When the Ga–Sc complex (GaZr–ScZr) in baddeleyite (ZrO2) (charge -1, spin 1/2, about C1 symmetry, nucleus: O with 1 Ga at 1.92 Å and 2 Zr at 2.03 to 2.15 Å, 2.73 Å from the atom with the most spin) is calculated with HSE06 (remark: this charge is never the stable one), the principal component of A(¹⁷O) with the smallest absolute value is -0.03 MHz, the ¹⁷O principal hyperfine coupling constant (middle by magnitude) is -0.23 MHz, the principal component of A(¹⁷O) with the largest absolute value is -10.6 MHz and the core-polarization contribution to the ¹⁷O isotropic hyperfine coupling constant is 2.56 MHz. We ran r2SCAN ΔSCF on the O atom (of those within 4 Å) whose 1s level changes most at an O vacancy holding two H (charge 0) in amorphous In-Ga oxide (In:Ga = 1:2) (remark: not checked against measurements; a learned potential made the glass; some sites include a lasting rearrangement of the glass) and found that its site-averaged O 1s CLS (8 sites, site BE minus mean O BE in the defect-free film) is -0.24 eV, its Eb(O 1s, lowest of 8 sites) − Eb(O 1s, defect-free film mean) is -0.96 eV, its maximum ΔEB(O 1s) over 8 sites, referenced to the mean for O in the defect-free film is 0.58 eV and its 1σ scatter in ΔEB(O 1s) over 8 sites is 0.47 eV. We ran RPBE//rev-vdW-DF2 on the reaction Al(CH3CH(CH2)CH3)(N(CH3)2)* → Al(CH3CH(CH2)CH3)* + N(CH3)2* on Al-terminated D023-ZrAl3(110) (remark: this method puts whole depositions too far uphill) and found that its energy of reaction with all species adsorbed separately is -0.19 eV. We ran rev-vdW-DF2 on SiH3Cl/Si-terminated NiSi2(111) with an Cl precoverage of 9.5 nm⁻² (slab area 1.15 × 10⁻¹⁴ cm² per cell) (remark: this method missed its lab check on clean surfaces; the surface itself rearranges) and found that its binding energy to the surface (negative if bound) is -0.25 eV and its change in adsorbate binding energy from the clean surface (positive = weakened, negative = strengthened) is 0.04 eV. We ran r2SCAN+rVV10 on rev-vdW-DF2 geometries on an ordered monolayer of the carboxylic acid C12H22O2 (R-COOH → RCOO* + ½ H2, R = undec-10-enyl) on uncoated NiAl(110) substrate (areal density 4.33 nm⁻², 1-molecule supercell) (remark: this kind of calculation missed its lab check; such changes were mostly too negative) and found that its Φ_coated − Φ_uncoated is -1.63 eV. When the Y–H complex (Y_{Hf}–H_{i}) in zircon-type HfSiO4 (charge -1, spin 1/2, about C1 symmetry, nucleus: O with 1 Si at 1.62 Å, 1 Hf at 2.14 Å and 1 Y at 2.25 Å, 1.99 Å from the atom with the most spin) is calculated with r2SCAN on HSE06 geometries (remark: this charge is never the stable one; in a test radical the isotropic part was over 25% off the all-electron value), the isotropic ¹⁷O hyperfine constant A_iso is -59.8 MHz and the anisotropic ¹⁷O hyperfine coupling constant b (A∥ = a + 2b) is -12.6 MHz. We ran r2SCAN on HSE06 geometries on Pd on Si's site in beta-Si3N4 in P63/m (charge 0, spin 1, about C1 symmetry, nucleus: Si with 4 N at 1.69 to 1.74 Å, 3.1 Å from the atom with the most spin) (remark: the ground state is unsure; the isotropic part lacks core polarization) and found that its ²⁹Si Fermi contact term is -3.27 MHz and its ²⁹Si dipolar hyperfine coupling T (A∥ = a_iso + 2T) is -0.73 MHz. We ran r2SCAN+rVV10 with PBEsol's Born charges and ε∞ on (Ca, Zr) co-substituted perovskite BaTiO3 (2 Ca on Ba sites and 2 Zr on Ti sites per 8 formula units) (single SQS, zero stress, Cm, pseudocubic a ≤ b ≤ c, monodomain, 0 K, clamped) (remark: this method missed its lab check; functionals disagree over twofold along one direction; the cell is polar, so this may be a frozen ferroelectric's response; its symmetry isn't settled) and found that its lowest principal static k-value is 23.4, its middle eigenvalue of the static dielectric tensor is 59.2 and its largest principal zero-frequency dielectric constant is 60.8. We ran DD-PBE0 on interstitial hydrogen in amorphous indium tin zinc oxide (In:Sn:Zn = 1:1:1) (simulation cell of 150 atoms, sample ID 5, Fermi level at the conduction band bottom, energies vs. ½H2) (remark: a learned potential made the glass; not checked against measurements; includes a lasting rearrangement of the glass) and found that its formation energy E_f at the most favorable site for OH with two neighboring trapped electrons at charge -1 is -0.53 eV. We ran ωB97M-V//ωB97X-D3(BJ) on gaseous La(vinyl)3 (name: trivinyllanthanum) and found that its E(cation, rearranged minimum) − E(cation, neutral geometry) is -3.93 eV and its anion relaxation energy (E_relaxed − E_neutral geometry) is -0.11 eV. We ran PBEsol ΔSCF on HSE06 geometries on a Ga atom (bonded to 3 N at 1.97 to 2.07 Å and 1 Ga at 2.76 Å; 1.8 Å from the defect's centre; 4.1 Å into the GaN from the interface at the N face (000-1) of GaN) at an N vacancy (charge -1; 3.3 Å into the GaN from the interface at the N face (000-1) of GaN) in a stack of GaN with Si3N4 films on its polar faces (remark: atoms' shifts narrowly missed their lab check; one small model of the interface) and found that its Ga 2p XPS peak shift towards higher binding energy from the mean peak position inside defect-free GaN is -0.56 eV, its initial-state component of the Ga 2p binding-energy shift, referenced to the average peak position inside the pristine GaN is -0.07 eV and its core-hole relaxation part of the Ga 2p chemical shift with respect to the mean line inside the defect-free GaN is -0.49 eV. We ran LDA on anatase TiO2 with 2 In for Ti and 1 W for Ti in 16 formula units (lowest arrangement found, stress-free, space group C2, the ideal anatase cell's axes a ≤ b) (remark: the same calculation in r2SCAN+rVV10 missed its lab check; the cell is polar, so this may be a frozen ferroelectric's response) and found that its soft-mode frequency along the a axis is 45 cm⁻¹, its polar soft-mode frequency ωSM along b is 45 cm⁻¹, its soft-mode wavenumber along c is 334 cm⁻¹, its relative weight of the soft mode in the phonon part of the permittivity (E ∥ a) is 0.16, its soft-mode fraction of the ionic dielectric constant along b is 0.16 and its soft-mode fraction of the ionic dielectric constant along c is 0.24.